Relaxed structures from a DFT study of interstitial H near the interface of amorphous La2O3 on amorphous HfO2

They can include metastable forms and reference structures, such as a clean host or a free molecule. Learned potentials proposed many of the starting structures, and made any amorphous part.

A periodic cell (HHf40La36O134, charge -1), relaxed in r2SCAN:
211
Lattice="11 0 0 0 11 0 0 0 24.8596" pbc="T T T"
La 1.98 9.138 0.112
La 1.228 4.673 0.335
O 4.423 6.146 0.294
O 8.275 2.149 0.375
Hf 9.675 7.096 0.365
O 0.59 7.344 0.89
La 7.607 10.534 0.931
O 0.712 10.798 0.882
La 4.359 1.929 1.096
O 0.315 2.999 1.506
La 7.58 4.342 1.478
O 8.854 8.495 1.46
O 5.893 8.556 1.597
O 9.514 5.594 1.724
O 2.897 8.526 2.081
O 6.003 0.593 2.264
O 3.672 3.804 2.338
La 4.033 5.995 2.838
La 0.749 0.776 2.975
O 6.367 5.7 3.047
O 3.242 0.834 3.09
La 4.549 9.782 3.253
O 9.477 0.136 3.395
La 7.668 7.706 3.443
La 0.794 7.962 3.364
O 8.15 3.46 3.558
La 10.584 4.263 3.698
O 1.567 5.859 3.785
La 7.555 1.214 4.021
O 0.957 2.57 4.54
La 3.442 2.759 4.52
O 9.718 7.841 4.466
O 6.595 9.43 4.515
O 1.118 10.024 4.493
O 4.271 4.919 5.016
O 3.855 8.204 5.015
O 5.742 2.238 5.258
La 6.585 4.491 5.323
La 9.873 10.071 5.706
O 7.308 6.653 5.817
O 10.001 4.365 5.887
O 8.47 0.907 6.199
La 2.589 6.381 6.3
La 2.664 10.425 6.296
O 0.672 7.688 6.478
La 9.594 6.57 6.619
La 5.647 8.198 6.617
O 2.826 1.909 6.718
La 0.494 2.593 6.91
O 5.058 10.433 7.167
O 0.557 10.874 7.202
La 6.543 1.211 7.427
O 1.672 4.537 7.604
O 9.092 8.833 7.646
O 4.358 5.857 7.815
O 6.482 3.549 7.887
O 3.067 8.644 7.887
La 3.893 3.507 8.238
La 0.647 8.81 8.553
O 9.588 6.076 8.936
O 5.927 8.12 9.126
O 0.559 2.366 9.326
O 7.434 0.255 9.52
O 4.456 1.425 9.51
La 4.383 9.966 9.499
La 7.704 4.825 9.557
La 8.07 8.935 9.705
La 0.517 4.917 9.904
La 3.904 6.596 9.935
O 1.614 7.077 10.001
O 2.086 10.328 10.008
La 9.748 1.005 10.184
O 2.883 4.181 10.317
O 10.248 9.636 10.388
O 9.215 3.432 10.505
La 2.19 1.443 10.731
O 5.934 4.117 11.087
La 6.109 1.734 11.29
O 3.798 8.449 11.512
O 7.866 5.967 11.741
La 1.308 8.856 11.775
H 4.702 10.783 11.889
O 8.407 1.228 12.113
O 0.123 1.353 12.225
O 4.456 5.914 12.316
O 7.696 9.587 12.331
O 3.852 1.945 12.389
O 0.848 4.679 12.412
O 10.78 7.146 12.391
La 3.11 4.047 12.753
Hf 6.38 5.151 12.796
La 9.644 3.267 12.871
La 8.66 7.699 13.12
O 2.094 10.787 13.16
Hf 4.233 7.705 13.307
O 7.236 3.355 13.355
Hf 8.105 0.03 13.621
O 6.138 0.848 13.598
O 2.23 7.474 13.6
Hf 3.996 0.363 13.746
O 6.235 7.206 13.67
Hf 0.708 6.188 13.843
Hf 0.468 0.597 14.144
O 9.915 9.883 14.135
O 4.435 9.442 14.395
O 9.606 1.509 14.548
O 5.205 4.371 14.469
O 1.317 2.307 14.654
O 10.585 4.569 14.75
Hf 6.3 2.481 14.945
O 2.36 5.057 14.91
O 7.9 5.84 14.85
O 4.256 1.872 15.046
O 10.313 7.244 15.049
O 4.449 7.046 15.465
O 7.675 8.936 15.459
O 7.508 0.757 15.693
Hf 6.547 7.111 15.742
O 2.702 10.827 15.935
Hf 1.124 3.728 16.004
O 8.08 3.327 16.078
Hf 4.123 4.893 16.112
Hf 9.74 8.933 16.073
O 10.985 0.009 16.212
Hf 9.368 5.416 16.174
Hf 3.953 9.111 16.386
O 5.136 10.967 16.551
Hf 9.294 1.424 16.677
O 2.935 3.399 16.829
O 5.459 3.002 16.862
O 0.38 5.667 16.922
Hf 6.852 10.219 17.049
Hf 3.776 1.485 17.111
O 8.71 7.173 17.086
O 10.682 2.894 17.182
O 5.933 5.562 17.196
O 2.241 8.347 17.184
O 5.756 8.42 17.224
O 8.848 10.419 17.458
O 3.336 6.017 17.642
Hf 1.461 10.326 17.564
O 10.869 8.901 17.755
Hf 7.104 3.636 17.875
O 1.864 1.359 18.047
O 8.751 4.856 18.077
O 7.913 1.803 18.219
Hf 1.429 6.63 18.296
O 3.486 10.264 18.3
O 1.439 4.477 18.995
Hf 4.842 6.246 18.955
O 6.274 10.288 19.005
O 10.129 1.026 19.132
O 4.634 1.667 19.134
Hf 0.59 2.602 19.166
Hf 8.896 6.505 19.195
O 8.485 8.491 19.254
Hf 9.867 9.989 19.346
O 6.855 6.497 19.638
O 0.944 10.278 19.591
O 10.864 6.937 19.672
O 4.472 4.549 19.829
O 7.044 3.41 19.881
Hf 4.488 10.774 19.939
O 2.71 6.633 20.091
O 4.787 7.922 20.094
Hf 6.691 8.6 20.17
O 9.954 3.274 20.325
Hf 8.453 1.839 20.357
O 1.731 2.586 20.845
Hf 5.266 2.817 20.78
Hf 2.438 4.662 20.81
O 8.505 10.738 20.81
O 3.176 9.637 21.192
O 9.073 5.835 21.306
O 10.352 9.087 21.269
O 5.756 9.934 21.423
O 0.655 5.183 21.508
Hf 1.24 9.919 21.496
O 6.717 1.66 21.64
O 4.134 1.042 21.659
O 7.576 7.92 21.824
Hf 3.623 7.623 21.854
O 3.74 3.49 22.013
Hf 10.829 6.998 21.95
Hf 10.118 4.017 22.284
O 6.131 4.217 22.313
O 9.097 2.172 22.427
O 1.55 8.092 22.449
Hf 7.367 5.919 22.516
O 2.996 5.823 22.591
Hf 8.581 9.542 22.552
O 1.085 0.428 22.689
O 5.39 6.665 22.694
Hf 2.489 1.998 22.806
Hf 4.997 10.686 23.129
O 0.655 3.108 23.369
O 8.405 4.37 23.442
O 9.718 8.059 23.395
Hf 7.26 2.544 23.496
Hf 4.517 4.753 23.61
O 10.627 5.722 23.675
O 4.12 8.793 23.665
O 6.705 9.412 23.853
O 9.083 10.713 23.986
O 3.36 0.554 24.125
O 6.057 0.965 24.2
O 3.083 3.367 24.358
O 7.427 6.6 24.466
La 10.483 1.418 24.577
Hf 5.697 7.728 24.666
O 5.856 3.612 24.776

A periodic cell (HHf40La36O134, charge -1), relaxed in r2SCAN:
211
Lattice="11 0 0 0 11 0 0 0 24.8596" pbc="T T T"
La 2.001 9.164 0.111
O 4.455 6.176 0.301
Hf 9.681 7.112 0.349
O 8.3 2.184 0.378
La 1.248 4.689 0.357
O 0.602 7.36 0.862
O 0.726 10.819 0.889
La 7.65 10.562 0.961
La 4.343 1.962 1.111
O 0.313 3.018 1.504
La 7.571 4.389 1.469
O 8.892 8.506 1.477
O 5.909 8.592 1.598
O 9.52 5.625 1.727
O 2.885 8.54 2.085
O 5.973 0.613 2.245
O 3.591 3.847 2.331
La 3.977 6.054 2.859
La 0.677 0.796 2.983
O 6.321 5.725 3.036
O 3.193 0.848 3.132
O 9.379 0.149 3.275
La 0.688 7.989 3.303
La 4.535 9.812 3.25
La 7.635 7.724 3.436
O 8.12 3.511 3.545
La 10.552 4.314 3.696
O 1.505 5.915 3.758
La 7.511 1.27 3.99
O 0.887 2.589 4.547
La 3.364 2.81 4.516
O 9.665 7.842 4.486
O 6.585 9.462 4.517
O 0.99 10.024 4.498
O 4.206 4.958 5.028
O 3.85 8.207 4.973
O 5.676 2.285 5.235
La 6.524 4.534 5.292
La 9.753 10.062 5.724
O 7.242 6.691 5.785
O 9.955 4.405 5.877
O 8.407 0.938 6.137
La 2.555 10.502 6.244
La 2.515 6.485 6.341
O 0.527 7.656 6.562
La 5.618 8.242 6.587
O 2.746 1.949 6.732
La 9.483 6.572 6.686
La 0.411 2.689 6.922
O 5.039 10.475 7.158
O 0.445 10.902 7.214
La 6.5 1.282 7.394
O 1.653 4.578 7.605
O 2.897 8.758 7.748
O 8.98 8.848 7.688
O 6.427 3.631 7.849
O 4.284 5.933 7.831
La 3.868 3.567 8.179
La 0.49 8.871 8.563
O 9.587 5.848 8.968
O 5.81 8.133 9.104
O 0.443 2.508 9.35
O 7.594 0.53 9.429
La 4.208 10.033 9.392
O 4.428 1.464 9.478
La 7.663 4.73 9.604
La 7.793 9.205 9.801
O 1.702 7.119 9.949
La 0.603 5.019 9.956
La 4.003 6.628 9.983
O 1.926 10.421 10.023
La 9.785 0.971 10.215
O 2.907 4.137 10.308
O 10.121 9.536 10.468
La 2.143 1.561 10.644
O 8.823 3.119 10.612
H 5.835 10.445 10.938
O 5.832 4.141 11.162
La 6.191 1.705 11.281
O 3.811 8.54 11.551
La 1.33 8.796 11.755
O 8.063 5.583 11.955
O 0.074 1.429 12.212
O 3.835 1.645 12.328
O 10.892 6.969 12.313
O 7.592 9.244 12.301
O 8.416 0.985 12.364
O 0.993 4.57 12.443
O 4.439 5.934 12.366
La 3.231 3.933 12.723
La 9.474 3.28 12.886
Hf 6.35 5.099 12.892
La 8.781 7.485 13.071
O 1.959 10.583 13.247
Hf 4.274 7.746 13.338
O 7.126 3.204 13.382
O 2.291 7.443 13.624
Hf 7.795 10.664 13.622
O 5.963 0.693 13.655
O 6.279 7.14 13.672
Hf 0.819 6.12 13.85
Hf 0.328 0.523 14.009
Hf 3.712 0.456 13.995
O 9.806 9.985 14.098
O 1.8 1.963 14.432
O 4.399 9.523 14.396
O 5.236 4.401 14.538
O 10.629 4.591 14.725
O 10.213 2.01 14.88
O 2.357 4.878 14.872
O 7.961 5.81 14.886
Hf 6.319 2.332 15.01
O 10.393 7.307 14.974
O 4.277 2.012 15.107
O 7.684 8.974 15.401
O 4.498 7.143 15.488
O 7.733 0.76 15.573
Hf 1.065 3.339 15.64
Hf 6.594 7.086 15.757
Hf 9.795 8.955 16.046
O 2.833 10.879 15.982
O 8.083 3.292 16.12
O 0.074 10.874 16.143
Hf 4.062 4.758 16.158
Hf 9.463 5.428 16.219
Hf 4.04 9.114 16.396
O 5.288 0.123 16.531
Hf 9.382 1.481 16.775
O 2.775 3.312 16.819
O 5.407 3.056 16.937
O 0.344 5.82 16.949
O 8.728 7.202 17.052
Hf 6.923 10.259 17.078
Hf 3.802 1.505 17.204
O 10.79 2.988 17.213
O 5.951 5.571 17.209
O 2.333 8.373 17.19
O 5.848 8.471 17.23
O 8.911 10.421 17.44
O 3.363 5.99 17.624
Hf 1.511 10.299 17.561
O 10.914 8.882 17.758
Hf 7.106 3.686 17.878
O 1.888 1.31 18.095
O 8.777 4.878 18.089
O 7.878 1.796 18.212
Hf 1.452 6.626 18.301
O 3.585 10.303 18.286
Hf 4.863 6.265 18.95
O 10.164 1.064 18.976
O 1.479 4.561 19.04
O 6.332 10.319 19.021
Hf 0.673 2.675 19.127
O 4.659 1.688 19.173
Hf 8.942 6.537 19.196
O 8.526 8.519 19.246
Hf 9.913 10.013 19.326
O 6.89 6.521 19.632
O 0.973 10.285 19.585
O 10.897 6.967 19.709
O 4.518 4.568 19.832
O 7.09 3.438 19.883
Hf 4.541 10.787 19.965
O 2.791 6.658 20.107
O 4.825 7.968 20.071
Hf 6.73 8.61 20.166
Hf 8.488 1.869 20.344
O 10.026 3.256 20.32
O 1.798 2.627 20.837
Hf 5.308 2.848 20.8
Hf 2.482 4.702 20.842
O 8.588 10.798 20.794
O 3.214 9.663 21.192
O 9.1 5.842 21.295
O 10.382 9.12 21.273
O 5.814 9.953 21.439
O 0.693 5.213 21.53
Hf 1.272 9.939 21.494
O 6.764 1.683 21.633
O 4.18 1.063 21.679
Hf 3.664 7.649 21.85
O 7.624 7.941 21.817
O 3.786 3.518 22.031
Hf 10.855 7.027 21.954
Hf 10.151 4.043 22.284
O 6.165 4.243 22.323
O 9.124 2.205 22.426
O 1.582 8.116 22.443
Hf 7.4 5.941 22.515
Hf 8.608 9.58 22.548
O 3.031 5.857 22.61
O 1.118 0.453 22.68
O 5.425 6.695 22.688
Hf 2.521 2.024 22.803
Hf 5.033 10.71 23.147
O 0.684 3.131 23.367
O 8.433 4.396 23.447
O 9.74 8.098 23.394
Hf 7.292 2.566 23.503
Hf 4.545 4.781 23.627
O 10.636 5.745 23.674
O 4.15 8.821 23.675
O 6.742 9.433 23.861
O 9.1 10.745 23.988
O 3.386 0.58 24.137
O 6.088 0.993 24.203
O 3.101 3.395 24.36
O 7.456 6.624 24.469
La 10.507 1.445 24.573
Hf 5.723 7.759 24.671
O 5.868 3.627 24.785

A periodic cell (HHf40La36O134, charge +1), relaxed in r2SCAN:
211
Lattice="11 0 0 0 11 0 0 0 24.8596" pbc="T T T"
La 1.978 9.273 0.096
La 1.263 4.795 0.171
O 8.281 2.156 0.353
O 4.46 6.126 0.355
Hf 9.679 7.178 0.368
O 0.607 7.409 0.873
La 7.596 10.562 0.876
O 0.715 10.913 0.958
La 4.388 1.972 1.145
La 7.571 4.383 1.422
O 0.361 3.148 1.517
O 8.908 8.578 1.506
O 5.919 8.575 1.605
O 9.489 5.692 1.743
O 2.899 8.697 2.083
O 6.041 0.639 2.26
O 3.874 3.774 2.532
La 4.162 5.958 2.947
La 0.858 0.933 3.022
O 6.492 5.754 3.129
O 3.325 0.888 3.229
La 4.644 9.847 3.228
La 0.856 8.078 3.315
O 8.18 3.374 3.405
La 10.598 4.384 3.502
La 7.778 7.802 3.513
O 9.65 0.24 3.59
O 1.572 5.964 3.887
La 7.615 1.144 4.035
O 6.756 9.642 4.397
O 1.208 10.132 4.506
O 0.902 2.76 4.639
O 9.832 7.965 4.574
La 3.561 2.777 4.722
O 4.355 4.944 5.14
O 3.873 8.206 5.107
La 6.946 4.474 5.267
O 5.866 2.207 5.394
O 9.489 4.519 5.645
La 10.114 10.184 5.77
O 7.41 6.71 5.932
La 2.812 10.056 6.212
La 2.465 6.263 6.254
O 8.828 1.179 6.357
O 0.985 8.083 6.44
La 10.816 2.904 6.725
La 9.769 6.679 6.687
La 5.635 7.964 6.799
O 2.841 2.491 7.078
O 5.236 10.315 7.218
O 0.694 5.157 7.441
O 0.942 0.031 7.459
La 6.726 1.117 7.466
O 9.359 8.93 7.673
O 6.742 3.606 7.843
O 4.288 5.979 7.845
O 3.253 8.704 8.139
La 4.444 3.684 8.284
La 0.823 8.926 8.64
La 2.082 1.569 9.111
O 0.024 2.655 9.104
O 9.361 6.319 9.125
O 6.008 7.975 9.232
O 4.785 1.461 9.311
O 7.446 0.105 9.626
La 7.667 4.819 9.642
La 4.582 9.989 9.579
La 8.244 8.74 9.703
La 0.469 5.093 9.881
La 3.921 6.652 10.033
O 1.674 7.099 10.028
O 2.697 3.991 10.091
O 2.26 10.521 10.161
La 9.704 0.937 10.313
O 10.338 9.615 10.454
O 8.455 2.96 10.642
O 5.681 4.142 10.96
La 6.298 1.742 11.258
H 3.018 0.626 11.562
O 3.901 8.515 11.612
La 1.306 8.886 11.824
O 7.926 5.479 12.014
O 3.619 1.195 12.094
O 10.906 1.462 12.24
O 7.522 9.192 12.204
O 0.831 4.604 12.337
O 10.776 7.053 12.321
O 8.332 0.945 12.43
O 4.182 5.767 12.393
La 2.846 3.626 12.514
Hf 6.122 5.008 12.822
La 9.32 3.256 12.956
La 8.64 7.405 13.135
O 6.918 3.117 13.265
Hf 4.161 7.601 13.382
O 1.85 10.496 13.417
O 5.841 0.59 13.563
O 6.153 7.002 13.642
O 2.171 7.478 13.636
Hf 7.695 10.565 13.612
Hf 0.732 6.12 13.797
Hf 0.217 0.55 13.996
Hf 3.655 0.285 14.058
O 9.714 9.959 14.097
O 1.665 2.025 14.351
O 4.343 9.39 14.451
O 5.259 4.379 14.59
O 10.53 4.599 14.669
O 2.286 4.826 14.737
O 10.107 2.019 14.892
O 4.165 1.983 14.959
Hf 6.207 2.261 14.984
O 7.92 5.813 14.958
O 10.33 7.275 15.002
O 7.593 8.885 15.368
O 7.64 0.669 15.524
O 4.376 7.007 15.493
Hf 0.954 3.36 15.631
Hf 6.47 6.992 15.757
O 7.923 3.17 16.046
Hf 9.727 8.963 16.049
O 2.773 10.843 15.988
Hf 3.946 4.752 16.078
O 10.986 10.889 16.149
Hf 9.482 5.522 16.222
Hf 3.926 9.033 16.444
O 5.216 0.149 16.478
Hf 9.292 1.443 16.762
O 2.686 3.287 16.758
O 5.297 3.003 16.894
O 0.42 5.693 16.875
Hf 6.826 10.216 17.032
O 8.764 7.236 17.109
Hf 3.728 1.504 17.19
O 10.712 2.941 17.219
O 5.89 5.53 17.218
O 2.224 8.315 17.205
O 5.75 8.415 17.193
O 8.801 10.379 17.431
O 3.315 5.935 17.633
Hf 1.429 10.29 17.57
Hf 7.025 3.656 17.806
O 10.841 8.912 17.759
O 8.698 4.867 18.015
O 1.84 1.286 18.098
O 7.803 1.766 18.191
Hf 1.413 6.539 18.316
O 3.521 10.236 18.271
O 10.084 1.036 18.966
Hf 4.803 6.208 18.967
O 6.246 10.258 18.983
Hf 0.605 2.633 19.128
O 1.431 4.506 19.054
O 4.577 1.649 19.16
Hf 8.864 6.496 19.196
O 8.471 8.48 19.289
Hf 9.841 9.988 19.323
O 6.825 6.489 19.635
O 0.909 10.295 19.591
O 10.833 6.916 19.673
O 7.001 3.411 19.825
O 4.432 4.524 19.853
Hf 4.471 10.749 19.952
O 2.725 6.605 20.128
O 4.761 7.911 20.093
Hf 6.663 8.577 20.172
Hf 8.418 1.854 20.302
O 9.952 3.252 20.294
Hf 5.251 2.816 20.782
O 8.52 10.786 20.784
O 1.735 2.588 20.855
Hf 2.421 4.647 20.867
O 3.154 9.624 21.187
O 9.046 5.818 21.302
O 10.33 9.098 21.257
O 5.756 9.939 21.422
O 0.634 5.202 21.532
Hf 1.218 9.926 21.493
O 6.713 1.666 21.614
O 4.119 1.03 21.681
O 7.56 7.925 21.834
Hf 10.796 7.019 21.935
Hf 3.591 7.612 21.864
O 3.748 3.486 22.057
Hf 10.089 4.023 22.256
O 6.141 4.218 22.312
O 9.079 2.193 22.403
O 1.523 8.098 22.439
Hf 7.361 5.933 22.535
Hf 8.567 9.574 22.526
O 1.096 0.408 22.733
O 2.956 5.817 22.672
O 5.367 6.652 22.715
Hf 2.493 1.988 22.829
Hf 4.992 10.688 23.139
O 0.652 3.132 23.349
O 9.695 8.094 23.387
Hf 7.263 2.549 23.47
O 8.401 4.38 23.463
Hf 4.534 4.754 23.624
O 10.588 5.761 23.675
O 4.109 8.797 23.677
O 6.698 9.425 23.854
O 9.103 10.736 23.959
O 3.365 0.549 24.166
O 6.06 0.977 24.189
O 3.086 3.373 24.403
O 7.427 6.63 24.482
La 10.476 1.472 24.595
Hf 5.678 7.732 24.686
O 5.855 3.611 24.777

A periodic cell (HHf40La36O134, net moment 1 μB), relaxed in r2SCAN:
211
Lattice="11 0 0 0 11 0 0 0 24.8596" pbc="T T T"
La 1.982 9.149 0.097
La 1.229 4.691 0.326
O 4.43 6.161 0.288
O 8.282 2.167 0.366
Hf 9.679 7.107 0.352
O 0.598 7.347 0.872
La 7.619 10.543 0.924
O 0.72 10.813 0.866
La 4.369 1.94 1.094
O 0.325 3.011 1.5
La 7.585 4.354 1.47
O 8.867 8.507 1.45
O 5.909 8.567 1.584
O 9.519 5.608 1.714
O 2.904 8.535 2.064
O 6.011 0.596 2.256
O 3.7 3.805 2.347
La 4.041 6 2.838
La 0.763 0.782 2.96
O 6.375 5.708 3.047
O 3.25 0.837 3.094
La 4.558 9.786 3.233
La 0.808 7.955 3.341
O 9.483 0.14 3.377
La 7.686 7.705 3.425
O 8.157 3.468 3.547
La 10.595 4.259 3.684
O 1.573 5.853 3.773
La 7.565 1.226 4.008
O 0.966 2.567 4.536
La 3.452 2.763 4.521
O 9.736 7.833 4.456
O 6.595 9.412 4.511
O 1.12 10.021 4.478
O 4.278 4.928 5.026
O 3.853 8.201 4.998
O 5.756 2.241 5.26
La 6.595 4.494 5.306
La 9.889 10.072 5.668
O 7.32 6.652 5.812
O 10.005 4.349 5.88
O 8.488 0.907 6.182
La 2.598 6.376 6.308
La 2.667 10.435 6.265
O 0.678 7.672 6.49
La 9.609 6.55 6.599
La 5.654 8.205 6.565
O 2.825 1.915 6.726
La 0.487 2.592 6.905
O 5.073 10.434 7.149
O 0.571 10.853 7.194
La 6.572 1.208 7.418
O 1.648 4.544 7.634
O 9.095 8.828 7.595
O 4.34 5.836 7.849
O 6.484 3.539 7.902
O 3.056 8.65 7.865
La 3.905 3.495 8.241
La 0.666 8.806 8.54
O 9.56 6.107 8.941
O 5.918 8.11 9.108
O 0.52 2.359 9.323
La 4.385 9.973 9.445
O 7.477 0.245 9.513
O 4.469 1.409 9.516
La 7.698 4.809 9.55
La 8.096 8.855 9.589
La 0.537 4.921 9.895
La 3.929 6.604 9.95
O 1.64 7.075 10.011
O 2.069 10.322 10.01
La 9.73 0.97 10.197
O 2.878 4.115 10.339
O 10.195 9.584 10.432
O 9.175 3.405 10.532
La 2.174 1.447 10.698
O 5.911 4.122 11.1
La 6.142 1.724 11.287
O 3.825 8.495 11.537
O 7.849 5.999 11.728
La 1.304 8.855 11.773
O 8.413 1.181 12.171
O 0.128 1.351 12.232
H 6.495 9.728 12.221
O 4.425 5.903 12.342
O 3.875 1.778 12.373
O 0.894 4.663 12.414
O 10.768 7.106 12.377
O 7.465 9.622 12.375
La 3.136 3.967 12.754
Hf 6.374 5.163 12.792
La 9.656 3.262 12.864
La 8.684 7.676 13.11
O 2.086 10.751 13.198
Hf 4.214 7.701 13.32
O 7.24 3.36 13.351
O 6.111 0.831 13.637
O 2.212 7.5 13.608
O 6.237 7.232 13.655
Hf 8.128 0.118 13.774
Hf 0.727 6.174 13.833
Hf 3.954 0.376 13.896
Hf 0.479 0.596 14.139
O 9.853 9.887 14.079
O 4.439 9.436 14.414
O 5.23 4.396 14.473
O 9.601 1.511 14.58
O 1.329 2.306 14.64
O 10.586 4.573 14.735
O 7.918 5.876 14.815
O 2.382 5.048 14.885
Hf 6.288 2.522 14.952
O 10.314 7.262 15.021
O 4.223 1.968 15.059
O 7.665 8.987 15.439
O 4.459 7.054 15.47
O 7.512 0.818 15.723
Hf 6.556 7.139 15.732
O 2.721 10.862 15.905
Hf 1.135 3.738 15.988
O 8.078 3.377 16.086
Hf 4.131 4.905 16.116
Hf 9.735 8.931 16.073
Hf 9.369 5.421 16.163
O 10.989 10.975 16.178
Hf 3.958 9.113 16.397
O 5.136 0.01 16.502
Hf 9.305 1.451 16.747
O 5.453 3.044 16.872
O 2.925 3.43 16.855
O 0.388 5.684 16.892
Hf 3.778 1.521 17.141
O 8.699 7.194 17.056
Hf 6.839 10.251 17.057
O 10.688 2.93 17.167
O 5.944 5.59 17.19
O 2.24 8.371 17.18
O 5.763 8.448 17.218
O 8.839 10.426 17.441
O 3.341 6.04 17.63
Hf 1.459 10.34 17.552
O 10.865 8.911 17.752
Hf 7.099 3.685 17.884
O 1.86 1.375 18.023
O 8.766 4.883 18.077
O 7.88 1.828 18.22
Hf 1.428 6.63 18.291
O 3.495 10.301 18.275
O 10.118 1.051 19.016
O 1.434 4.504 18.988
Hf 4.837 6.265 18.956
O 6.269 10.313 18.999
O 4.632 1.687 19.131
Hf 0.601 2.628 19.158
Hf 8.898 6.526 19.2
O 8.482 8.511 19.237
Hf 9.864 10.01 19.329
O 6.851 6.513 19.63
O 0.935 10.322 19.577
O 10.867 6.95 19.658
O 4.473 4.561 19.818
O 7.051 3.442 19.886
Hf 4.484 10.791 19.942
O 2.721 6.644 20.079
O 4.784 7.948 20.081
Hf 6.689 8.613 20.162
O 9.968 3.267 20.315
Hf 8.445 1.861 20.353
O 1.743 2.6 20.827
Hf 5.269 2.84 20.783
Hf 2.442 4.679 20.81
O 8.53 10.774 20.793
O 10.353 9.099 21.248
O 3.172 9.653 21.171
O 9.074 5.848 21.288
O 5.762 9.954 21.412
O 0.655 5.197 21.494
Hf 1.238 9.936 21.482
O 6.722 1.675 21.628
O 4.141 1.059 21.652
Hf 3.625 7.64 21.85
O 7.583 7.936 21.808
Hf 10.833 7.014 21.942
O 3.74 3.506 22.011
Hf 10.122 4.032 22.278
O 6.13 4.231 22.308
O 9.097 2.19 22.417
O 1.552 8.109 22.435
Hf 7.368 5.933 22.505
Hf 8.589 9.559 22.54
O 2.997 5.839 22.583
O 1.089 0.443 22.676
O 5.392 6.681 22.68
Hf 2.494 2.011 22.804
Hf 5.006 10.702 23.126
O 0.661 3.123 23.357
O 8.408 4.388 23.43
O 9.724 8.079 23.382
Hf 7.265 2.559 23.493
Hf 4.52 4.766 23.611
O 10.626 5.736 23.659
O 4.125 8.81 23.651
O 6.712 9.427 23.839
O 9.087 10.731 23.971
O 3.367 0.57 24.115
O 6.066 0.979 24.194
O 3.086 3.382 24.357
O 7.433 6.617 24.452
La 10.489 1.432 24.569
Hf 5.702 7.742 24.655
O 5.861 3.626 24.769
